First-principles data

formula, system, method, remark, "energy change from the stoichiometric interface (relative to H2 at 0 K, uncorrected) [eV per H added]"
a shorted capacitor of polar (Pca21) Hf0.5Zr0.5O2 (001) between Ti-ended TiN(111) electrodes, "8 cation planes thick, ordered alloy, rock-salt TiN strained to fit the film, abrupt single-domain model, polarization counted from cubic fluorite, with 1/2 H added for each outermost cation at its top interface, polarized away from the top interface", PBEsol on r²SCAN+rVV10 geometries, not checked against measurements; the film became distorted at an interface; the reference film became distorted at an interface; includes any change in the interface's reconstruction, -0.68